DFT results

HSE06 run on N2V3 (#167), neutral native N interstitial (N_i), 40-atom cell, V-rich (remark: doubtful: it includes the strain energy of another functional's geometry) finished: defect formation energy = 2.4 eV
PBEsol run on HfZrTi2Si8 (Pmm2), neutral Zr-on-Hf antisite, 48-atom cell, from the pure elements finished: defect formation energy = -0.3 eV
HSE06 run on MgCd2Zn2Se5 (R3m), neutral Cd vacancy (site 1 of 2), 40-atom cell, from the pure elements (remark: doubtful: it includes the strain energy of another functional's geometry) finished: defect formation energy = 4.3 eV
LDA run on AlCuZr (#187), neutral B in an interstitial position (B_i), 36-atom cell, from the pure elements (remark: doubtful: it includes the strain energy of another functional's geometry) finished: defect formation energy = 0.0 eV